amorphous In-Zn oxide (In:Zn = 1:1), O atom (bonded to 3 In and 1 Zn; 3.75 Å from the defect) at interstitial H (charge -1; as a hydroxyl; nearest metals Zn at 2.5 Å, Zn at 2.5 Å, In at 2.6 Å, In at 2.9 Å and In at 3.1 Å) by LAK on r²SCAN geometries (remark: such values missed their lab check; a learned potential made the glass; it may ionize in a larger cell; metals trap two of the electrons, and in HSE06 such forms are almost never as stable as charge +1; includes a lasting rearrangement of the glass) => ¹⁷O quadrupole coupling constant (C_Q) -3.07 MHz
InSb (F-43m) with C on 3.12% of the Sb sites (4.5×10²⁰ cm⁻³), periodic array of neutral dopants, at the undoped r2SCAN+rVV10 lattice, no spin-orbit coupling by TASK on r²SCAN geometries (remark: not checked against measurements) => conduction band edge shift ΔE_c on doping (lowest split level) -0.239 eV, spectral weight of the lowest CBM-derived level 85 %, dopant-induced shift of the second-lowest CBM sublevel 0.651 eV, spectral weight of the second-lowest CBM-derived level 11 %
the reaction CH3CH2OH* → CH3CH2O* + H* on Ru(0001) precovered with 3.1 Me-amd per nm², 1.59 nm² cell, Me-amd: N,N'-dimethylacetamidinate by harmonic transition-state theory on r²SCAN+rVV10//rev-vdW-DF2 (remark: the same calculation in rev-vdW-DF2 missed its lab check on clean surfaces' barriers; any barrier to entering the layer is left out) => log10 of the reactive sticking coefficient at 300 °C, neglecting site blocking by the layer -3.6
homobilayer of antiparallel GaSe-type GaTe in the AbbA CbbC configuration, site order: bottom to top, uppercase = anion by optB86b-vdW (remark: not checked against measurements) => interlayer shear mode (SM) frequency for rigid layers 13.6 cm^-1, wavenumber of the rigid-layer breathing mode 20.3 cm^-1
amorphous 1:3:6 indium-gallium-zinc oxide, O atom (bonded to 1 In, 1 Ga and 1 Zn; 1.65 Å from the defect) at interstitial H (charge -1; as a hydroxyl; nearest metals Zn at 2.4 Å, In at 2.6 Å, Ga at 2.6 Å, Ga at 2.6 Å and Zn at 2.7 Å) by LAK on r²SCAN geometries (remark: such values missed their lab check; a learned potential made the glass; metals trap two of the electrons, and in HSE06 such forms are almost never as stable as charge +1) => ¹⁷O quadrupole coupling constant (C_Q) 3.75 MHz
germanium (100)-(2×1) surface whose dimers each carry one SH and one H, with SH always on the same side of the row, etch step (*Ge)2(*GeH)Ge(SH) + HCl(g) → (*Ge)2(*GeH)GeCl + H2S(g) (HCl replacing SH), at the Ge initially bonded to S at 2.27 Å and to Ge at 2.45, 2.46 and 2.51 Å, breaking its 2.27 Å bond, 1.28 nm² cell by r²SCAN+rVV10 => length of the newly formed Ge–Cl bond in the product 2.21 angstrom
clean Si(111)-2×2 with adatoms, reaction GeH3SiH3(g) → GeH2SiH3* + H* (dissociative adsorption; GeH2SiH3 goes to the Si adatom and H to the Si rest atom) at an adatom and the nearest rest atom (bare Si and bare Si), 1.54 nm² cell by r²SCAN+rVV10 (remark: this method missed its lab check on barriers) => activation barrier from the adsorbed state 0.33 eV, transition-state energy relative to the separated reactants -0.02 eV, reverse barrier 2.11 eV, max(E_j − E_i) over all states i and later states j of the reaction path 0.33 eV
pristine (001) facet of C54-type TiSi2, N atom (bonded to 2 C and W) of intact adsorbed W(NtBu)2(NMe2)2, θ = 0.64 nm⁻² by RPBE ΔSCF on r²SCAN+rVV10 geometries (remark: its lab check passed, but had no case like this; the thin slab distorts; the surface is metastable, as it has a lower form; partly dissociated, with a bond stretched by over 18%; a bond of the surface opens) => N 1s binding energy (referenced to the Fermi level, calibrated to one measured line) 397.69 eV
amorphous Al2O3 on amorphous SiO2, O atom (bonded to 1 H at 0.98 Å and 2 Al at 1.80 to 1.81 Å; bonded to the added H; 0.5 Å into the amorphous SiO2 from the interface) at interstitial H (charge +1; 1.5 Å into the amorphous SiO2 from the interface) in a stack by PBEsol ΔSCF on HSE06 geometries (remark: atoms' shifts narrowly missed their lab check; one small model of the interface; includes a wider rearrangement of the stack) => O 1s core-level shift relative to the same atom in the defect-free structure 1.75 eV, final-state contribution to the O 1s core-level shift relative to the same atom without the defect 0.53 eV
amorphous In-Zn oxide (In:Zn = 5:1), O atom (bonded to 3 In and 1 Zn; 2.94 Å from the defect) at an O vacancy with one H 2.3 Å away (charge -1; as H on metal; the missing O was bonded to 1 In and 2 Zn; the metals nearest to the vacant site are Zn at 1.5 Å, Zn at 1.6 Å, In at 1.8 Å, In at 3.0 Å and In at 3.7 Å) by HSE06 on r²SCAN geometries (remark: such values missed their lab check; a learned potential made the glass; it may ionize in a larger cell; metals trap two of the electrons, and in HSE06 such forms are almost never as stable as charge +1) => ¹⁷O quadrupole coupling constant (C_Q) 2.07 MHz
three-pulse thermal ALD process for Ti5Si3 with TiCl4 first, Si2Cl6 second and H2 third on Si- and Ti-co-terminated Ti5Si3(0001), doses: 10 Pa for 2 s then 100 Pa for 10 s then 100 Pa for 10 s, with 5 s purges by a mean-field microkinetic model on RPBE//rev-vdW-DF2 (worse than guessing on published processes) (remark: this model missed its lab check; some by-products' volatility is assumed; etching; that may be false, as this functional puts deposition too far uphill) => net Si deposition per ALD cycle at 300 °C -0.41 atoms/nm², net Ti deposition per ALD cycle at 300 °C -0.69 atoms/nm²
amorphous indium-zinc oxide (1:2 In:Zn), H atom (neighbours Zn at 1.83 Å (which has 4 O), In at 1.89 Å (5 O), In at 2.28 Å (5 O); nearest O at 2.41 and 2.48 Å) at interstitial H (charge -1; as H on metal; nearest metals Zn at 1.8 Å, In at 1.9 Å, In at 2.3 Å, Zn at 2.8 Å and Zn at 3.2 Å) by r2SCAN (remark: such values missed their lab check, which had only other elements; a learned potential made the glass; usually not the lowest form at this charge; includes a lasting rearrangement of the glass) => nuclear quadrupole coupling constant C_Q of ²H -0.035 MHz, quadrupolar asymmetry parameter η_Q 0.29
ZnSe (F-43m) with N replacing 3.12% of the Se atoms (6.9×10²⁰ cm⁻³), neutral dopants in a periodic supercell, undoped r2SCAN lattice parameters, without SOC by r2SCAN (remark: not checked against measurements) => M_rms·V_cell for dopant scattering of holes (q = 0.55 Å⁻¹, states 0.19 eV from E_v) 37 eV Å³
bare (100) face of W, one impact of a neutral 25 eV He atom, normal impact, in-plane distance from the aim point 0.93 Å for outermost-layer W and 1.44 Å for W at depth 1.5 Å, sample at 0 K, depths referenced to the topmost host atom, negative outward by r²SCAN molecular dynamics (remark: one trajectory, not a mean) => kinetic energy of the projectile at t = 415.6 fs 0.32 eV
bixbyite In2O3 in Ia-3, W on In's site next to Zn on In's site, charge +2, on the In site with 6 O at 2.13 to 2.23 Å, atom: O with 1 W at 1.83 Å and 2 In at 2.37 Å, 1.8 Å from the defect by r²SCAN ΔSCF (remark: such values missed their lab check) => O 1s BE shift vs. pristine crystal 1.57 eV, initial-state term of ΔE_B(O 1s) (defective minus perfect crystal) 1.74 eV, final-state relaxation contribution to the O 1s BE shift from the perfect-lattice value -0.17 eV
HfO2 in Pca21, oxygen–titanium defect pair (O_i–Ti_Hf), charge -1, spin 1/2, about C1 symmetry, nucleus: Hf with 8 O at 2.05 to 2.39 Å, 4.37 Å from the atom with the most spin by DD-PBE0 on HSE06 geometries (remark: this charge is never the stable one; the electron may be partly the host's own; the isotropic part lacks core polarization) => isotropic hyperfine coupling constant of ¹⁷⁷Hf 0.61 MHz, ¹⁷⁷Hf dipolar HFC A_dip (A∥ = A_iso + 2A_dip) 2.51 MHz
reaction Rh(C2H4)2(acac)* → Rh(CH3C(O)CHC(CH2)O)(C2H4)2* + H* on Rh(211) precovered with 5.6 CH3 per nm², 1.78 nm² cell, acac: acetylacetonate by harmonic transition-state theory on rev-vdW-DF2 (remark: this method missed its lab check on clean surfaces' barriers; may be too fast, as any rise to the separated fragments isn't counted) => decadic logarithm of the forward rate coefficient in s⁻¹ at 200 °C 7.0, decadic logarithm of the forward rate coefficient in s⁻¹ at 300 °C 7.9, decadic logarithm of the forward rate coefficient in s⁻¹ at 400 °C 8.6, log10 of the reactive sticking coefficient at 300 °C, neglecting site blocking by the layer -4.4
amorphous In-Zn oxide (In:Zn = 1:5), Zn atom (bonded to 3 O; to 4 O without the defect; 1.80 Å from the defect) at an O vacancy (charge 0; the missing O was bonded to 4 Zn; nearest metals Zn at 1.7 Å, Zn at 1.8 Å, Zn at 1.9 Å, Zn at 2.1 Å and Zn at 3.2 Å) by HSE06 on r²SCAN geometries (remark: such values missed their lab check; a learned potential made the glass; it may ionize in a larger cell) => ⁶⁷Zn NQCC (C_Q) -8.8 MHz
a free-standing (0001) film of 6 cation layers cut from hexagonal (P-3m1) La2O3, indexed on a 3.9 × 3.9 × 6.1 Å cell, 2×2 cell, bare, doped with 1 Al for La per 53 Å² cell, dopants in the second cation layer by one-shot HSE06 on r²SCAN+rVV10 orbitals and geometries (remark: the same calculation in r2SCAN+rVV10 missed its lab check) => ΔE_seg vs. mid-slab site (< 0 if segregation is favored) -0.153 eV per Al
NbSi2 in P6222, cobalt dopant on a silicon site (CoSi) by r2SCAN (remark: not checked against measurements) => Co impurity formation energy, referenced to bulk Co and bulk Si 1.44 eV
zb-ZnS(110) with one H2S per outermost Zn, 1/3 dissociated into SH + H, surface S atom (bonded to 3 Zn; accepting an H bond from O; 2.0 Å below the adsorbate-free surface's top heavy atom) beside reacted atomic O (turned into OH (with H from the slab, on S)), θ = 0.82 nm⁻² by r²SCAN on r²SCAN+rVV10 geometries (remark: the surface is metastable, as it has a lower form; other products may be lower) => atoms-in-molecules (AIM) charge on S in the ground state -0.98 e, Bader charge on core-ionised S, counting the hole's positive charge -0.61 e
gaseous ZrMeF2, name: difluoro(methyl)zirconium by binary-encounter-Bethe (BEB) theory on G0W0 levels//ωB97X-D3(BJ) (remark: not checked against measurements) => maximum total electron-impact ionization cross section 10.3 Å², position of the maximum in the electron ionisation cross-section 84 eV
cobalt interstitial in amorphous Y2Si2O7, q = 0, mean over supercells by r²SCAN+rVV10 on r²SCAN geometries (remark: not checked against measurements; a learned potential made the glass) => migration barrier over 10 Å from the lowest-energy site 1.80 eV
O vacancy with extra F near the Si(001)/SiO2 interface, model 3, Si side of interface 1, d = 0.3 Å by HISS (remark: one site in one model; not checked against measurements) => energy released on binding a free F atom, with the defect in charge state 0 both before and after 4.34 eV, E_b vs. free F atom (E_F = E_V of Si, positive if bound) 5.57 eV, energy gained on binding a free fluorine atom when the Fermi level lies at silicon mid-gap 4.87 eV, F binding energy with respect to the isolated atom, Fermi energy at the conduction-band edge of Si (positive if binding is favourable) 4.44 eV